Within vdW-DF3-opt1, trigonal SrLaPd2Sb2 (P-3m1) is found to have an E_f of -1.04 eV per atom.
Within GGA-PBEsol, orthorhombic Ba2GaSi (Amm2) is found to have an E_f of -0.44 eV per atom.
Within r2SCAN meta-GGA, tetragonal HfTaSi2 (P4/mmm) is found to have an E_f of -0.23 eV per atom.
cubic Ba3GeS5 (P-43m) was studied in HSE06 hybrid DFT (remark: doubtful: it includes the strain energy of another functional's geometry), where its E_f equals -1.69 eV per atom.
Within GGA-PBEsol, Rb2Li3I5 (C2/m) is found to have an E_f of -1.48 eV per atom.
Within r2SCAN+rVV10, MgCd3S2Se2 (R3m) (remark: doubtful: it includes the strain energy of another functional's geometry) is found to have an E_f of -0.95 eV per atom.
tetragonal SrNiSnGe2 (I4mm) was studied in r2SCAN+rVV10, where its E_f equals -0.45 eV per atom.
Within rVV10, trigonal PdPt3S8 (P-3m1) is found to have an E_f of -0.43 eV per atom.
tetragonal Mg4Mn4Si3Ge (I4mm) was studied in r2SCAN meta-GGA (remark: not the ground state), where its E_f equals -0.23 eV per atom.
monoclinic LaYSe4 (C2/m) was studied in WC (remark: doubtful: it includes the strain energy of another functional's geometry), where its E_f equals -1.67 eV per atom.
tetragonal Ta3TiCN3 (P4mm) was studied in r2SCAN meta-GGA, where its E_f equals -1.16 eV per atom.
Within r2SCAN meta-GGA, ScZr2AgCu2Al3 (Amm2) is found to have an E_f of -0.42 eV per atom.
monoclinic K4SnGeSe2Te2 (Pm) was studied in GGA-PBEsol, where its E_f equals -0.78 eV per atom.
Within GGA-PBEsol, In3Al2PAs4 (R3m) is found to have an E_f of -0.28 eV per atom.
Within r2SCAN meta-GGA, C15 Laves phase BaPt2 is found to have an E_f of -0.86 eV per atom.
Within r2SCAN meta-GGA, SrMgGa3 (I-4m2) is found to have an E_f of -0.46 eV per atom.
tetragonal Mg2AuGaS4 (I-42m) was studied in r2SCAN+rVV10+SOC, where its E_f equals -1.09 eV per atom.
Within r2SCAN meta-GGA, monoclinic InGaAsP (Cc) is found to have an E_f of -0.43 eV per atom.
Within DFT-LDA, hexagonal Zr4N2SbS (P-6m2) is found to have an E_f of -1.72 eV per atom.
Within GGA-PBEsol, tetragonal In4GeP2S (I-42m) is found to have an E_f of -0.21 eV per atom.
Mn6GaSn2Si3 (Cmmm) was studied in MACE-MPA-0 (machine-learned potential), where its E_f equals -0.08 eV per atom.
hexagonal CrIr5 (P-62m) was studied in GGA-PBEsol, where its E_f equals -0.11 eV per atom.
Within HSE06 hybrid DFT, tetragonal MgCu2SiS4 (I-42m) (remark: doubtful: it includes the strain energy of another functional's geometry) is found to have an E_f of -0.84 eV per atom.
Within r2SCAN+SOC, tetragonal BaCuZn3 (I4mm) is found to have an E_f of -0.12 eV per atom.